First-principles data

vdW-DF2 gives ScGe2TaO8 (I-4m2, no. 119) a volume per atom of 12 Å³ per atom.